Simulation summary

At the SCAN level, TiNbO4 in Pmma (-1.5% uniaxial strain along [010]) (remark: doubtful: the average over energy may be far from the value at the Fermi level itself, and can even change the other way) shows a DOS within ~0.4 eV of E$_F$ of 0.600 states/eV per atom.

According to r²SCAN+D3(BJ), Zr$_2$SSe$_3$ in P$\bar{3}$m1, trigonal (on the lattice of Mo2SSe3) has a DOS within ~0.4 eV of E$_F$ of 0.463 states/eV per atom.

At the PBE level, PdSe$_2$ (palladium diselenide) in Pa$\bar{3}$, cubic (-2.4% uniaxial strain along [110]) shows a DOS within ~0.4 eV of E$_F$ of 0.577 states/eV per atom.

At the PBE+D3(BJ) level, VInTe$_4$ in P$\bar{6}$m2, hexagonal (spins alternating (0001) planes) shows a DOS within ~0.4 eV of E$_F$ of 0.705 states/eV per atom, a maximum local spin moment of 0.876 μB and a total energy referenced to the ferromagnetically initialised calculation of 50.65 meV per V atom.

According to PBEsol, Zn$_4$PtMn$_3$ in Cmmm, orthorhombic (no spin) has a DOS within ~0.4 eV of E$_F$ of 1.118 states/eV per atom.

At the r²SCAN+D3(BJ) level, Mo$_3$TaS$_8$ in Imm2, orthorhombic (-2.25% biaxial strain in the (010) plane) shows a DOS within ~0.4 eV of E$_F$ of 0.260 states/eV per atom, an elastic strain energy of 17.38 meV atom⁻¹ and a mean biaxial stress (tension positive) of -6.843 GPa.

At the PBE+D3(BJ) level, SnNbS$_4$ in P2/m, monoclinic shows a DOS within ~0.4 eV of E$_F$ of 0.355 states/eV per atom, a shear modulus (VRH average) of 26.30 GPa, a Young's modulus (Voigt–Reuss–Hill average) of 64.27 GPa and a maximum zone-centre vibrational frequency of the computational cell of 329.9 cm-1.

According to r²SCAN, SnGaIn$_2$Ti$_{12}$ in P$\bar{6}$m2, hexagonal has a DOS within ~0.4 eV of E$_F$ of 1.014 states/eV per atom.

According to r²SCAN+rVV10, VNbO$_4$ in Pmn2$_1$, orthorhombic (+2.25% uniaxial strain along [010]) has a DOS within ~0.4 eV of E$_F$ of 0.355 states/eV per atom, a degree of spin polarisation around E$_F$ of 81.97 % and a maximum local spin moment of 1.739 μB.

According to LAK, Ti$_3$Zr$_4$HfSi$_8$ in Pm, monoclinic has a DOS within ~0.4 eV of E$_F$ of 0.310 states/eV per atom.

According to optB88-vdW, MoTi$_2$Hf$_3$N$_6$ in Pm, monoclinic (-2.4% biaxial strain in the (010) plane) has a DOS within ~0.4 eV of E$_F$ of 0.402 states/eV per atom.

According to PBEsol, Bi$_6$TlIn$_5$ in P$\bar{4}$m2, tetragonal (remark: doubtful) has a DOS within ~0.4 eV of E$_F$ of 0.328 states/eV per atom.

At the WC level, Re$_2$Se$_3$Te in P3m1, trigonal shows a DOS within ~0.4 eV of E$_F$ of 0.774 states/eV per atom and a maximum local spin moment of 0.000 μB.

According to r²SCAN+rVV10, Ga$_3$B$_3$N$_5$P in P3m1, trigonal (on the lattice of Al3B3N5P) has a DOS within ~0.4 eV of E$_F$ of 0.119 states/eV per atom.

According to PBEsol, VTiC$_2$ in R$\bar{3}$m, rhombohedral has a DOS within ~0.4 eV of E$_F$ of 0.417 states/eV per atom.

At the PBEsol level, Pt3PdSi2 in Amm2 (+2% biaxial strain in the (010) plane, other dimensions held) shows a DOS within ~0.4 eV of E$_F$ of 0.197 states/eV per atom, an elastic strain energy of 15.79 meV atom⁻¹ and a mean biaxial stress (tension positive) of 8.321 GPa.